Calculated properties

Task: estimate the PBEsol on r2SCAN geometries result for an extra Ru atom in hydrogenated amorphous silicon nitride (SiN:H) with 20% H (charge -1, Fermi level at mid-gap, mean over cells' lowest sites) (remark: not checked against measurements; the glass is a bond-switching model; the glass settled further in some cells; this method may prefer other sites).
Answer: solution energy referenced to bulk Ru 2.40 eV and E_sol (ref. free Ru atom) -5.37 eV

Q: What does PBE0-D3(BJ) on r2SCAN+rVV10 geometries give for one Ar atom in SiO2 (amorphous, densified) (at one cell's lowest site, centred 2.99 Å from the nearest atom of the undisturbed glass, closest contact Ar to O 3.03 Å) (remark: not checked against measurements; the glass is a bond-switching model)?
A: The gas insertion energy E_ins (w.r.t. the free gas, negative for binding) is -0.08 eV.

Task: estimate the RPBE on r2SCAN geometries result for a ruthenium substitutional on aluminum (Ru(Al)) in Ti2AlN (space group No. 194) (remark: not checked against measurements).
Answer: dissolution energy of Ru with elemental bulk Ru and Al as reference states 0.55 eV

Q: What does r²SCAN give for an iron substitutional on aluminum (Fe(Al)) in CuAl2 (space group No. 140) (remark: not checked against measurements)?
A: The dissolution energy of Fe with elemental bulk Fe and Al as reference states is 0.77 eV.

Q: What does PBE0-D3(BJ) on r2SCAN+rVV10 geometries give for one CH4 molecule in porous organosilicate glass (SiCOH) with two methyl groups to three Si (modelled as Si27C18O45H54) (at one cell's lowest site, centred 2.55 Å from the nearest atom of the undisturbed glass, closest contact H to H 2.34 Å) (remark: not checked against measurements; the glass is a bond-switching model)?
A: The gas insertion energy E_ins (w.r.t. the free gas, negative for binding) is -0.23 eV.

Task: estimate the optB86b-vdW on r2SCAN geometries result for Al on Rh's site in Rh (space group Fm-3m) (remark: not checked against measurements).
Answer: solution energy of Al relative to bulk Al -1.82 eV

Q: What does RPBE on r2SCAN geometries give for interstitial silver (Ag(i)) in WN (space group No. 221) (remark: not checked against measurements; it pushes an atom of W off its site)?
A: The solution energy of Ag relative to bulk Ag is 5.03 eV.

Q: What does r²SCAN give for Co on Nb's site in Nb2N (space group P-31m) (rich limits set by the pure elements or spontaneous vacancies, ignoring other compounds) (remark: not checked against measurements)?
A: The heat of solution of bulk cobalt at the Nb-rich limit is 2.40 eV and the heat of solution of bulk cobalt at the N-rich limit is 0.83 eV.

Q: What does DD-PBE0 on r2SCAN geometries give for ruthenium interstitial in amorphous In2O3 (charge -1, Fermi level at mid-gap, mean over cells' lowest sites) (remark: not checked against measurements; a learned potential made the glass; charge or spin leaves the guest in some cells; an electronic state is unsure)?
A: The E_sol (ref. free Ru atom) is -2.16 eV.

Q: What does r²SCAN give for an interstitial Mo in phosphosilicate glass, one P to every eight Si (charge 0, mean over cells' lowest sites) (remark: not checked against measurements; the glass is a bond-switching model)?
A: The solution energy referenced to bulk Mo is 2.81 eV and the E_sol (ref. free Mo atom) is -2.80 eV.

Q: What does PBEsol on r2SCAN geometries give for interstitial Mo in amorphous SiBCN containing 8% H (charge +2, Fermi level at mid-gap, mean over cells' lowest sites) (remark: not checked against measurements; the glass is a bond-switching model; charge or spin leaves the guest in some cells; the guest binds to a flaw of the glass in some cells; the glass settled further in some cells; this method may prefer other sites)?
A: The solution energy referenced to bulk Mo is 2.40 eV and the E_sol (ref. free Mo atom) is -4.72 eV.

Task: estimate the PBEsol on r2SCAN geometries result for scandium interstitial in amorphous InGaZnO4 (charge +3, Fermi level at mid-gap, mean over cells' lowest sites) (remark: not checked against measurements; a learned potential made the glass).
Answer: solution energy referenced to bulk Sc -7.86 eV and E_sol (ref. free Sc atom) -12.39 eV

Q: What does PBEsol on rescaled r2SCAN geometries give for interstitial chlorine (Cl(i)) in TiN (space group No. 225) (most stable site, Cl taken from Cl2 gas) (remark: not checked against measurements; the small cell strains the interstitial, raising its energy)?
A: The heat of solution without zero-point correction is 8.19 eV and the solution energy E_sol with r²SCAN ZPE is 8.24 eV.

Task: estimate the PBEsol on r2SCAN geometries result for interstitial Cu in V2N (space group P-31m) (remark: not checked against measurements).
Answer: solution energy of Cu relative to bulk Cu 4.92 eV

Q: What does PBEsol on r2SCAN geometries give for a silicon substitutional on tungsten (Si(W)) in WC (space group No. 187) (rich limits set by the pure elements or spontaneous vacancies, ignoring other compounds) (remark: not checked against measurements)?
A: The heat of solution of bulk silicon at the W-rich limit is 4.16 eV and the heat of solution of bulk silicon at the C-rich limit is 3.67 eV.

Task: estimate the r²SCAN result for copper interstitial in amorphous GeO2 (charge +1, Fermi level at mid-gap, mean over cells' lowest sites) (remark: not checked against measurements; a learned potential made the glass).
Answer: solution energy referenced to bulk Cu 0.29 eV and E_sol (ref. free Cu atom) -3.61 eV

Task: estimate the PBE0-D3(BJ) on r2SCAN+rVV10 geometries result for one Kr atom in Si28B6P4O75 model of BPSG with three B and two P for every 14 Si (at one cell's lowest site, centred 2.9 Å from the nearest atom of the undisturbed glass, closest contact Kr to O 3.12 Å) (remark: not checked against measurements; the glass is a bond-switching model).
Answer: gas insertion energy E_ins (w.r.t. the free gas, negative for binding) -0.12 eV

Task: estimate the r²SCAN result for indium interstitial in amorphous Al3O3N (charge 0, mean over cells' lowest sites) (remark: not checked against measurements; a learned potential made the glass; charge or spin leaves the guest in some cells).
Answer: solution energy referenced to bulk In 3.51 eV and E_sol (ref. free In atom) 1.11 eV

Q: What does r2SCAN+rVV10 on rescaled r2SCAN geometries give for one O atom captured by the Ta monovacancy in TaN (space group No. 187) (O next to 2 Ta and 4 N, including the vacancy's formation, O taken from H2O with release of H2, removed Ta referred to the pure element) (remark: not checked against measurements)?
A: The heat of solution without zero-point correction is 5.27 eV and the solution energy E_sol with r²SCAN ZPE is 5.08 eV.

Task: estimate the r2SCAN on r2SCAN+rVV10 geometries result for one N2 molecule in amorphous SiBCN with 8 at.% H (Si28B24N54C8H10 model) (at one cell's lowest site, centred 3 Å from the nearest atom of the undisturbed glass, closest contact N to H 2.62 Å) (remark: not checked against measurements; the glass is a bond-switching model; for the intact gas, which may also react with the glass).
Answer: gas insertion energy E_ins (w.r.t. the free gas, negative for binding) -0.06 eV

Task: estimate the PBEsol on r2SCAN geometries result for interstitial molybdenum (Mo(i)) in ZrN (space group No. 225) (remark: not checked against measurements).
Answer: solution energy of Mo relative to bulk Mo 9.79 eV

Q: What does r²SCAN give for an extra Li atom in amorphous LaAlO3 (charge +1, Fermi level at mid-gap, mean over cells' lowest sites) (remark: not checked against measurements; a learned potential made the glass)?
A: The solution energy referenced to bulk Li is -1.80 eV and the E_sol (ref. free Li atom) is -3.37 eV.

Q: What does r2SCAN on r2SCAN+rVV10 geometries give for one Kr atom in a-SiCN:H with 39 at.% H (modeled as Si36N22C28H54) (at one cell's lowest site, centred 2.97 Å from the nearest atom of the undisturbed glass, closest contact Kr to H 2.97 Å) (remark: not checked against measurements; the glass is a bond-switching model)?
A: The gas insertion energy E_ins (w.r.t. the free gas, negative for binding) is -0.08 eV.

Q: What does r2SCAN on r2SCAN+rVV10 geometries give for one triplet O2 molecule in carbon-doped oxide (SiCOH) with one CH3 for every three Si (amorphous Si30C10O55H30 model) (at one cell's lowest site, centred 2.93 Å from the nearest atom of the undisturbed glass, closest contact O to H 2.85 Å) (remark: not checked against measurements; the glass is a bond-switching model; the search can miss sites where the gas takes an electron or reacts)?
A: The gas insertion energy E_ins (w.r.t. the free gas, negative for binding) is -0.09 eV.